First-principles data

Co5Pt6Cu, (010) film, about 11 Å thick ({110} on the underlying tetragonal axes), with Fe for the outermost Co by HISS (remark: doubtful: the run may have ended in a false, metastable or unconverged electronic or spin state) -> density of states N(E) averaged over approximately E<sub>F</sub> ± 0.2 eV 0.235 states/eV per atom, spin polarisation near the Fermi level -9.58 %
ScZr5Ru4 [P4/mmm], (110) surface, 9.2 Å film by DFT (PBEsol) -> density of states N(E) averaged over approximately E<sub>F</sub> ± 0.2 eV 0.913 states/eV per atom
Sc<sub>2</sub>NiAl, (110)-oriented film, approx. thickness 9 Å, In instead of the outermost Al by DFT (PBEsol) -> density of states N(E) averaged over approximately E<sub>F</sub> ± 0.2 eV 0.801 states/eV per atom
TaRh<sub>2</sub>Al(110) slab [P4/mmm], slab thickness = 4.1 Å by DFT (r2SCAN) -> density of states N(E) averaged over approximately E<sub>F</sub> ± 0.2 eV 0.687 states/eV per atom
La3CoBi [I4/mcm], (100) surface, 3.7 Å film by DFT (PBEsol) (remark: doubtful) -> density of states N(E) averaged over approximately E<sub>F</sub> ± 0.2 eV 0.796 states/eV per atom
W<sub>5</sub>Mo(101) slab [P4/mmm], slab thickness = 12.0 Å by r2SCAN+SOC -> density of states N(E) averaged over approximately E<sub>F</sub> ± 0.2 eV 0.611 states/eV per atom
Ti<sub>3</sub>FeRh<sub>2</sub>(110) slab [P4/mmm], slab thickness = 8.2 Å by DFT (LDA) -> density of states N(E) averaged over approximately E<sub>F</sub> ± 0.2 eV 0.932 states/eV per atom
Pt8Pd [I4/mmm], (110) surface, 17.6 Å film by BEEF-vdW -> density of states N(E) averaged over approximately E<sub>F</sub> ± 0.2 eV 1.862 states/eV per atom